First-principles data

r²SCAN predicts that the monoclinic HfTa11Si24 (22-1) surface (space group C2, No. 5) has a surface energy γ of 2.27 J/m2.
r2SCAN+rVV10 gives the orthorhombic BaTiO3 (100) surface a surface energy γ of 1.34 J/m2.
r²SCAN predicts that the tetragonal LuNi2Si2 (101) surface (space group I4/mmm, No. 139) (NSP calculation) has a surface energy γ of 2.01 J/m2.
r2SCAN+rVV10 gives the (111) surface of Na2In2SiS6 (space group Cc) a surface energy γ of 0.50 J/m2.
r²SCAN predicts that the (20-25) surface of Zr2PtAl3 (space group R-3m) has a surface energy γ of 2.05 J/m2.
r²SCAN predicts that the (010) surface of Na2SnTeO6 (space group P21/c) has a surface energy γ of 1.44 J/m2.
r2SCAN+rVV10 predicts that the tetragonal TbBiO2Cl2 (100) surface (space group P4mm, No. 99) has a surface energy γ of 0.96 J/m2.
r2SCAN+rVV10 gives the trigonal Mg2CdTeSe2 (11-20) surface (space group P3m1, No. 156) a surface energy γ of 0.48 J/m2.
r²SCAN predicts that the (010) surface of SrNdNi2Ge4 (space group Amm2) (no spin) has a surface energy γ of 1.17 J/m2.
r2SCAN+rVV10 gives the tetragonal LaSc4Au5 (001) surface (space group P4/mmm, No. 123) a surface energy γ of 1.39 J/m2.
r2SCAN+rVV10 predicts that the (111) surface of PdTe (space group P42/m) has a surface energy γ of 0.74 J/m2.
r2SCAN+rVV10 predicts that the cubic La3TlN (100) surface (space group Pm-3m, No. 221) has a surface energy γ of 1.02 J/m2.
PBEsol gives the tetragonal Ca5Si3 (001) surface (space group I4/mcm, No. 140) a surface energy γ of 0.90 J/m2.
r²SCAN predicts that the triclinic Pd13B2 (012) surface (space group P-1, No. 2) has a surface energy γ of 1.57 J/m2.
r²SCAN predicts that the (001) surface of Hf15PdC8N8 (space group P1) has a surface energy γ of 2.04 J/m2.
r²SCAN gives the rhombohedral HfZr3O (0001) surface (space group R-3, No. 148) a surface energy γ of 1.82 J/m2.
r²SCAN predicts that the rhombohedral FeGa (10-10) surface (space group R-3m, No. 166) has a surface energy γ of 1.57 J/m2.
r²SCAN gives the orthorhombic ordered Mg0.75Zn0.25Se (110) surface (space group Pmn21, No. 31) a surface energy γ of 0.46 J/m2.
r2SCAN+rVV10 predicts that the orthorhombic CdInBr3 (001) surface (space group Pnma, No. 62) has a surface energy γ of 0.18 J/m2.
r2SCAN+rVV10 gives the tetragonal Pr2MgSb4 (111) surface (space group P-4m2, No. 115) a surface energy γ of 0.80 J/m2.
r²SCAN gives the WC-type MoC (11-20) surface a surface energy γ of 3.56 J/m2.
r²SCAN predicts that the orthorhombic Nb36GaSi23 (102) surface (space group Pmm2, No. 25) has a surface energy γ of 2.38 J/m2.
r²SCAN gives the orthorhombic AgMg2F5 (021) surface (space group Cmcm, No. 63) a surface energy γ of 0.52 J/m2.
RPBE gives the L12-ordered Cu3Ag (111) surface a surface energy γ of 0.89 J/m2.